Relaxed structures from a DFT study of an O vacancy near the interface of Al2O3 on Ge(001)

They can include metastable forms and reference structures, such as a clean host or a free molecule. Learned potentials proposed many of the starting structures, and made any amorphous part.

A periodic cell (Al104Ge192H8O179), relaxed in HSE06:
483
Lattice="11.3521 11.3521 0 -11.3521 11.3521 0 0.9681 0.4424 29.8057" pbc="T T T"
O -2.807 8.729 0.091
O 8.53 8.751 0.077
Ge 5.006 10.572 0.434
Ge -6.34 10.551 0.462
Ge -9.303 13.288 0.48
Ge -6.973 15.585 0.473
Ge 4.384 15.568 0.533
Ge -3.883 12.783 0.637
Ge 2.063 13.334 0.567
Ge -0.759 4.881 0.738
Ge 7.462 12.787 0.683
Ge -0.754 16.24 0.735
Ge 1.073 6.557 0.809
Ge -3.88 7.452 0.833
Ge 7.465 7.459 0.822
Ge 1.067 17.93 0.777
Ge -1.459 9.705 0.862
Ge -1.469 21.07 0.856
Ge 0.305 3.032 1.91
Ge -8.026 11.651 1.89
Ge 3.349 11.661 1.918
Ge -5.374 14.294 1.9
Ge 3.067 17.128 1.942
Ge 3.074 5.752 1.951
Ge -5.5 8.806 2.008
Ge 5.834 8.809 1.984
Ge 5.97 14.278 1.956
Ge 0.307 14.422 1.954
Ge -2.506 5.848 2.107
Ge 0.253 8.484 2.082
Ge -2.505 17.212 2.097
Ge 0.246 19.842 2.069
Ge -2.561 11.443 2.15
Ge 8.779 11.429 2.173
Ge -9.6 10.127 3.227
Ge 1.758 10.128 3.234
Ge -6.884 7.267 3.337
Ge 4.467 7.264 3.33
Ge -1.065 1.559 3.38
Ge -4.018 4.414 3.379
Ge -1.063 12.917 3.386
Ge -4.019 15.768 3.358
Ge 1.761 4.314 3.455
Ge -3.995 10.04 3.533
Ge 7.338 10.022 3.536
Ge 4.63 12.944 3.524
Ge -6.726 12.955 3.474
Ge 1.763 15.705 3.477
Ge -1.167 7.24 3.619
Ge -1.167 18.598 3.614
Ge -2.548 2.981 4.783
Ge -5.419 5.863 4.79
Ge 5.937 5.862 4.78
Ge -8.269 8.694 4.772
Ge 3.087 8.689 4.775
Ge -10.991 11.493 4.783
Ge 0.364 11.496 4.787
Ge -2.553 14.339 4.777
Ge 0.314 5.753 4.868
Ge -5.373 11.504 4.901
Ge 5.987 11.49 4.927
Ge -8.187 14.309 4.898
Ge 3.161 14.322 4.911
Ge 0.31 17.125 4.882
Ge -2.577 8.67 4.969
Ge -2.583 20.017 4.97
Ge 1.699 7.247 6.239
Ge -6.829 10.068 6.238
Ge 1.7 18.611 6.248
Ge -1.135 4.368 6.254
Ge -4.006 7.22 6.3
Ge -1.095 10.114 6.258
Ge 4.522 10.059 6.252
Ge -9.613 12.884 6.281
Ge -3.935 12.93 6.268
Ge 1.735 12.891 6.288
Ge 7.426 12.926 6.279
Ge -1.139 15.724 6.253
Ge -6.789 15.785 6.252
Ge 4.565 15.788 6.266
Ge -4.006 18.565 6.302
Ge -1.099 21.466 6.255
Ge 0.285 2.963 7.674
Ge -2.546 5.795 7.676
Ge 3.134 5.837 7.669
Ge -5.417 8.669 7.684
Ge 0.278 8.652 7.677
Ge 5.937 8.66 7.692
Ge -8.207 11.466 7.697
Ge -2.514 11.518 7.693
Ge 3.144 11.469 7.701
Ge 8.844 11.515 7.701
Ge 0.28 14.321 7.677
Ge -5.374 14.351 7.674
Ge 5.983 14.35 7.679
Ge -2.547 17.146 7.68
Ge 3.134 17.196 7.674
Ge 0.276 20.011 7.679
Ge -1.109 1.573 9.128
Ge -3.941 4.386 9.104
Ge 1.707 4.402 9.085
Ge -1.144 7.225 9.111
Ge 4.532 7.246 9.103
Ge -6.817 7.254 9.102
Ge -3.965 10.083 9.089
Ge 1.703 10.062 9.086
Ge 7.39 10.08 9.093
Ge -6.787 12.908 9.1
Ge -1.114 12.926 9.125
Ge 4.568 12.91 9.105
Ge -3.944 15.735 9.103
Ge 1.707 15.76 9.087
Ge -1.143 18.58 9.11
Ge 1.704 21.417 9.086
Ge 3.096 2.944 10.512
Ge 0.3 5.814 10.542
Ge 5.985 5.827 10.469
Ge 3.09 8.642 10.507
Ge 8.784 8.649 10.537
Ge -2.57 8.652 10.53
Ge -5.343 11.521 10.545
Ge 0.322 11.502 10.502
Ge 6.011 11.517 10.547
Ge 11.676 11.499 10.505
Ge -2.547 14.323 10.544
Ge 3.099 14.304 10.515
Ge 8.808 14.325 10.546
Ge 0.302 17.175 10.541
Ge 5.989 17.186 10.469
Ge 3.095 20.002 10.507
Ge 4.563 4.394 11.823
Ge 4.564 15.759 11.828
Ge -6.84 10.085 11.872
Ge -1.125 10.117 11.876
Ge 4.51 10.078 11.867
Ge 10.231 10.117 11.883
Ge -1.09 15.706 11.946
Ge 1.69 1.529 12.003
Ge -1.091 4.35 11.958
Ge -4.001 7.219 11.959
Ge 7.348 7.215 11.957
Ge 1.692 7.266 11.983
Ge -3.914 12.914 12.02
Ge 1.694 12.887 12
Ge 7.439 12.915 12.02
Ge 1.696 18.628 11.983
Ge -2.512 5.791 13.331
Ge 3.17 5.763 13.265
Ge -5.489 8.669 13.308
Ge 5.851 8.655 13.304
Ge -5.415 14.401 13.315
Ge 5.939 14.405 13.313
Ge -2.513 17.137 13.324
Ge 3.179 17.141 13.272
Ge 0.261 8.773 13.354
Ge -8.206 11.439 13.393
Ge 3.14 11.43 13.386
Ge -2.394 11.513 13.417
Ge 8.95 11.505 13.422
Ge 0.271 20.13 13.364
Ge 0.207 2.864 13.472
Ge 0.212 14.236 13.461
Ge -4 10.097 14.589
Ge 7.331 10.095 14.583
Ge 1.797 4.304 14.661
Ge -1.17 7.327 14.704
Ge -6.697 12.847 14.723
Ge 4.641 12.854 14.711
Ge 1.797 15.686 14.656
Ge -1.175 18.679 14.69
Ge 4.467 7.192 14.762
Ge -3.884 15.678 14.774
Ge 7.474 15.675 14.776
Ge 4.483 18.565 14.778
Ge 1.644 10.15 14.905
Ge 1.664 21.503 14.918
Ge -1.23 12.996 15.135
Ge 10.137 12.953 15.16
Ge 0.412 5.892 15.838
Ge 0.417 17.278 15.846
Ge 6.264 6.046 15.995
Ge -5.077 6.051 15.996
Ge 8.529 8.593 16.025
Ge -4.912 11.829 15.98
Ge 6.436 11.847 15.965
Ge -2.818 8.594 16.051
Ge -8.253 14.119 16.119
Ge 3.092 14.14 16.102
Ge 2.772 8.354 16.157
Ge 2.806 19.74 16.199
Ge -3.452 13.823 16.374
Ge 7.938 13.809 16.369
Ge 0.57 11.786 16.545
Ge 0.596 0.393 16.598
O -3.903 7.253 16.683
O 7.435 7.262 16.664
O 1.512 7.045 16.83
O 1.481 18.469 16.853
H -0.314 5.211 17.014
H -0.291 16.596 17.034
O 1.778 1.866 17.103
O 1.756 13.263 17.082
H 5.921 11.48 17.343
O -2.302 9.519 17.4
O 9.086 9.512 17.367
H -5.396 11.533 17.395
O -4.996 14.462 17.369
O 6.387 14.472 17.355
O 3.591 9.126 17.452
O -7.797 9.137 17.551
O 3.578 14.886 17.639
O 3.574 3.514 17.659
O 5.805 5.821 17.724
O 5.784 17.184 17.716
O 0.374 10.945 18.027
O -2.66 13.673 18.023
O 8.713 13.651 18.044
O 0.437 22.245 18.09
O -4.902 9.145 18.228
O 6.472 9.162 18.204
Al -6.104 15.548 18.4
Al 5.256 15.551 18.377
Al -4.762 7.349 18.54
Al 6.59 7.354 18.529
Al 1.854 3.106 18.592
Al 0.999 6.736 18.596
Al 1.825 14.504 18.562
Al 0.987 18.09 18.593
Al 4.777 9.177 18.68
O 1.668 5.052 18.826
Al -6.577 9.188 18.764
O 1.708 16.449 18.819
O 0.068 3.021 18.974
Al -3.015 9.364 19.023
Al 8.351 9.368 18.973
Al -4.327 13.669 18.959
Al 7.059 13.726 18.956
O 0.047 14.448 18.956
O -5.531 12.449 19.11
O 1.274 8.306 19.181
O 5.801 12.583 19.185
O -0.6 6.187 19.328
O -0.612 17.556 19.326
O -3.231 7.557 19.407
Al 0.353 9.766 19.358
O -3.216 18.924 19.358
O 1.29 19.582 19.365
Al 0.386 21.082 19.44
Al -1.501 13.573 19.51
Al 9.872 13.554 19.528
O -6.302 7.648 19.587
O 5.049 7.672 19.554
O -4.805 15.191 19.743
O 6.608 15.262 19.701
O 4.355 4.78 19.809
O -1.277 9.131 19.797
O 4.362 16.08 19.81
O -1.278 20.489 19.812
O 4.456 10.381 19.926
Al -0.131 4.556 20.012
O 7.721 10.636 20.05
Al -0.191 15.927 20.027
O -6.893 10.313 20.093
O -3.65 10.579 20.145
O 2.495 2.975 20.246
Al 6.032 11.263 20.206
O 2.464 14.362 20.227
Al 2.706 4.886 20.349
Al -1.56 7.425 20.317
Al -5.315 11.281 20.329
O -3.233 13.189 20.305
O 8.117 13.221 20.334
Al 2.713 16.234 20.339
Al -1.597 18.776 20.296
O -1.024 12.088 20.464
O 10.268 12.037 20.556
O -1.642 15.112 20.624
O -1.575 3.721 20.655
O 1.373 10.685 20.654
O 1.354 22.011 20.761
O 2.933 6.559 21.06
Al 3.091 10.451 21.082
Al 5.626 15.707 21.096
Al -5.759 15.767 21.135
Al 4.494 7.479 21.236
Al -8.266 10.433 21.237
O 3.005 17.832 21.177
O 1.054 4.939 21.289
Al 8.543 11.654 21.347
O 1.024 16.362 21.283
Al 4.56 18.779 21.267
Al -2.746 11.617 21.395
Al -3.008 14.462 21.538
Al 0.264 11.774 21.622
Al 8.427 14.453 21.584
O 5.691 17.389 21.64
O 5.627 6.126 21.68
O -0.192 7.367 21.703
Al 11.611 11.791 21.671
O -0.221 18.754 21.747
O -2.586 7.017 21.834
Al 1.363 18.033 21.797
O -2.606 18.311 21.775
Al 1.382 6.591 21.911
Al -8.603 13.708 21.91
Al 2.713 13.695 21.852
O 3.521 8.971 22.003
O 6.267 11.516 21.972
O -5.11 11.738 21.99
O 3.452 11.982 22.005
O 4.591 14.587 22.036
O 6.252 8.506 22.104
O -7.915 11.968 22.114
O -6.856 14.705 22.065
O 3.317 20.208 22.111
O -5.348 8.344 22.245
O 0.964 1.888 22.337
Al -4.277 6.918 22.25
Al 7.046 6.964 22.266
O 0.973 13.234 22.3
O 7.288 15.542 22.318
O -4.127 15.582 22.293
O -2.477 13.098 22.527
O 8.805 13.016 22.568
O 8.486 10.332 22.679
Al 4.913 11.937 23.043
Al -1.393 18.464 23.038
Al -1.306 7.176 23.056
Al 6.759 9.857 23.101
O 0.041 10.847 23.13
Al -6.385 11.863 23.142
O 11.211 10.905 23.172
O 2.584 14.603 23.45
O 2.573 3.22 23.543
Al -1.706 10.31 23.517
O 1.712 6.698 23.568
O 1.742 18.313 23.561
Al -5.712 8.917 23.844
Al 3.874 9.058 23.762
Al -7.051 14.791 23.824
Al 4.301 14.768 23.772
Al 2.874 19.72 23.772
O -4.049 6.416 23.95
O 5.135 10.371 23.854
O -3.927 17.792 23.932
Al 0.894 2.69 24.045
Al 9.711 10.254 23.994
Al 0.906 14.022 24.015
O -1.388 8.56 24.133
Al -4.243 15.922 24.063
Al 7.103 15.905 24.061
O -0.985 5.842 24.229
O -6.463 10.42 24.152
Al -2.446 13.179 24.241
O -0.925 17.146 24.165
O -1.375 19.801 24.171
O -6.487 13.188 24.317
O 4.844 13.164 24.3
Al 8.858 13.199 24.276
O -1.07 2.907 24.404
O 4.45 7.588 24.394
O -0.994 14.246 24.408
O 4.398 18.996 24.418
O -3.947 14.118 24.497
O -6.039 16.117 24.528
O 5.273 16.113 24.475
O 2.648 10.034 24.645
Al 1.072 10.885 24.559
O 7.373 14.133 24.572
O 2.32 21.175 24.627
Al 0.936 22.286 24.601
Al 0.768 5.952 24.719
Al 0.778 17.327 24.677
O 7.142 9.117 24.841
O -2.29 11.499 24.845
O 8.988 11.591 24.993
O 1.348 12.582 25.035
O 1.283 1.233 25.067
O -4.456 8.832 25.076
O 0.954 15.658 25.119
O 0.822 4.258 25.176
Al -1.411 15.743 25.343
Al -1.384 4.414 25.366
Al 4.893 6.323 25.442
Al 7.623 7.46 25.369
Al -3.676 7.238 25.483
Al 4.92 17.605 25.47
O -3.187 4.756 25.634
O -3.175 16.051 25.626
O -0.271 21.446 25.593
O 0.05 10.008 25.666
Al -0.617 8.325 25.9
Al -0.681 19.627 25.936
Al -6.14 12.773 26.028
O 0.674 7.011 26.121
Al 5.192 12.842 26.05
O 0.687 18.389 26.073
Al -8.024 10.121 26.197
O -4.716 11.694 26.184
O 6.58 11.742 26.194
Al 6.423 9.984 26.27
Al -4.006 14.542 26.252
Al 7.321 14.623 26.322
O -2.264 7.595 26.415
Al -4.903 9.967 26.407
Al 3.261 10.167 26.371
O -7.645 11.911 26.393
O -2.324 18.984 26.41
O -5.025 6.678 26.53
O 6.335 6.866 26.468
O 3.746 11.962 26.464
Al -2.857 11.619 26.594
O 2.737 3.103 26.679
O 3.749 5.879 26.72
Al 8.384 11.692 26.733
Al 2.131 12.795 26.73
O -2.731 13.456 26.715
O 2.765 14.46 26.655
O 3.725 17.201 26.675
Al -9.235 12.782 26.765
O -5.613 14.254 26.807
O 5.673 14.364 26.794
O 8.509 13.516 26.901
Al 0.929 15.207 26.904
O 2.842 19.813 26.851
Al 0.888 3.84 26.953
O -0.923 4.057 27.039
O 2.767 8.529 26.98
O -6.468 9.633 27.046
O 4.888 9.619 26.966
O -0.869 15.427 26.984
O 1.667 22.296 27.177
Al 2.126 6.867 27.262
O -3.362 9.95 27.319
O 7.917 9.967 27.319
O 1.752 11.006 27.266
Al 2.135 18.192 27.256
Al -0.024 10.534 27.428
Al -0.118 21.931 27.445
O 0.564 2.171 27.491
O -1.306 11.72 27.503
O 0.604 13.542 27.453
Al 3.398 4.377 27.629
O 9.958 11.754 27.598
Al 3.431 15.699 27.635
O -0.632 8.885 27.667
Al -1.184 13.598 27.687
O -0.649 20.248 27.655
Al 10.124 13.639 27.769
O 1.733 5.112 27.857
Al -2.337 8.635 27.947
Al 8.968 8.666 27.946
O 1.757 16.459 27.853
Al -4.966 6.769 28.337
Al 6.382 6.825 28.277
Al 3.877 8.628 28.445
Al 3.885 19.991 28.387
O -3.371 7.471 28.907
H -5.809 10.478 28.925
H 5.545 10.527 28.883
Al -9.216 11.012 28.931
O -8.745 12.69 28.941
O -5.13 16.551 28.882
O 2.476 18.746 28.928
O -3.362 18.819 28.904
O 2.541 7.331 28.974
O -6.163 7.727 29.041
Al 2.157 11.062 29.021
O 6.292 16.51 28.975
O 5.244 7.797 29.066
O 2.581 12.741 29.057
H -0.384 5.05 29.175
H -0.37 16.365 29.176
O 0.437 10.774 29.303
O -1.82 13.934 29.313
O 0.42 22.138 29.285
O 3.933 3.771 29.357
O -8.07 9.906 29.444
O 9.571 13.969 29.424
O 3.946 15.141 29.381
O 3.31 9.931 29.482
O -4.076 12.096 29.709
O 7.286 12.117 29.695
